Calculated properties

Compound	Symmetry	Theory	Result
Al5 Nb1 Rh4	No. 123	r2SCAN	plasma energy 3.84 eV; Fermi velocity v_F (rms) 5.40 ×10⁵ m/s; product of electrical resistivity ρ and carrier mean free path λ 19.2 ×10⁻¹⁶ Ω m²; smallest principal plasma frequency 3.38 eV; maximum plasma frequency 4.05 eV; ρλ product along the best axis 16.6 ×10⁻¹⁶ Ω m²
anti-Th3P4-type Gd4Sb3	-	r²SCAN+rVV10	plasma energy 0.78 eV; Fermi velocity v_F (rms) 2.07 ×10⁵ m/s; product of electrical resistivity ρ and carrier mean free path λ 185 ×10⁻¹⁶ Ω m²; spin polarization of the current 100 %
Ag1 Al3 Ca4	No. 25	r2SCAN	plasma energy 3.72 eV; Fermi velocity v_F (rms) 4.97 ×10⁵ m/s; product of electrical resistivity ρ and carrier mean free path λ 19.6 ×10⁻¹⁶ Ω m²; smallest principal plasma frequency 1.47 eV; maximum plasma frequency 5.02 eV; ρλ product along the best axis 12.5 ×10⁻¹⁶ Ω m²
Au1 S1 Sc4 Se2	No. 10	r2SCAN	plasma energy 2.97 eV; Fermi velocity v_F (rms) 3.40 ×10⁵ m/s; product of electrical resistivity ρ and carrier mean free path λ 20.9 ×10⁻¹⁶ Ω m²; smallest principal plasma frequency 2.53 eV; maximum plasma frequency 3.24 eV; ρλ product along the best axis 17.8 ×10⁻¹⁶ Ω m²
Pd1 Pt1 Sb1	No. 62	r2SCAN	plasma energy 4.69 eV; Fermi velocity v_F (rms) 5.80 ×10⁵ m/s; product of electrical resistivity ρ and carrier mean free path λ 13.9 ×10⁻¹⁶ Ω m²; smallest principal plasma frequency 3.52 eV; maximum plasma frequency 5.54 eV; ρλ product along the best axis 10.7 ×10⁻¹⁶ Ω m²
Ag3 Sr3 Zn8	No. 71	r2SCAN	plasma energy 4.39 eV; Fermi velocity v_F (rms) 5.67 ×10⁵ m/s; product of electrical resistivity ρ and carrier mean free path λ 16.2 ×10⁻¹⁶ Ω m²; smallest principal plasma frequency 3.85 eV; maximum plasma frequency 4.95 eV; ρλ product along the best axis 13.1 ×10⁻¹⁶ Ω m²
Br1 Cs3 I1	No. 11	r²SCAN+rVV10	plasma energy 1.10 eV; Fermi velocity v_F (rms) 3.76 ×10⁵ m/s; product of electrical resistivity ρ and carrier mean free path λ 154 ×10⁻¹⁶ Ω m²; smallest principal plasma frequency 0.24 eV; maximum plasma frequency 1.87 eV; ρλ product along the best axis 54.0 ×10⁻¹⁶ Ω m²
Fe2 Lu1 O4	No. 12	r²SCAN+U	plasma energy 1.85 eV; Fermi velocity v_F (rms) 3.34 ×10⁵ m/s; product of electrical resistivity ρ and carrier mean free path λ 47.8 ×10⁻¹⁶ Ω m²; smallest principal plasma frequency 0.03 eV; maximum plasma frequency 3.18 eV; ρλ product along the best axis 16.3 ×10⁻¹⁶ Ω m²
ThOs2Si2	I4/mmm	r2SCAN	plasma energy 4.30 eV; Fermi velocity v_F (rms) 4.99 ×10⁵ m/s; product of electrical resistivity ρ and carrier mean free path λ 14.4 ×10⁻¹⁶ Ω m²; smallest principal plasma frequency 3.51 eV; maximum plasma frequency 5.55 eV; ρλ product along the best axis 9.25 ×10⁻¹⁶ Ω m²
Ba3 Ge4 Mg4	No. 71	r2SCAN	plasma energy 0.69 eV; Fermi velocity v_F (rms) 2.66 ×10⁵ m/s; product of electrical resistivity ρ and carrier mean free path λ 314 ×10⁻¹⁶ Ω m²; smallest principal plasma frequency 0.36 eV; maximum plasma frequency 0.98 eV; ρλ product along the best axis 170 ×10⁻¹⁶ Ω m²
Ac1 Li1 Mg1 Pt2	No. 119	r2SCAN	plasma energy 4.39 eV; Fermi velocity v_F (rms) 6.07 ×10⁵ m/s; product of electrical resistivity ρ and carrier mean free path λ 16.5 ×10⁻¹⁶ Ω m²; smallest principal plasma frequency 4.01 eV; maximum plasma frequency 5.07 eV; ρλ product along the best axis 13.0 ×10⁻¹⁶ Ω m²
Ni2 Sc3 Zn4	No. 12	r2SCAN	plasma energy 3.51 eV; Fermi velocity v_F (rms) 3.60 ×10⁵ m/s; product of electrical resistivity ρ and carrier mean free path λ 15.4 ×10⁻¹⁶ Ω m²; smallest principal plasma frequency 2.29 eV; maximum plasma frequency 4.38 eV; ρλ product along the best axis 10.3 ×10⁻¹⁶ Ω m²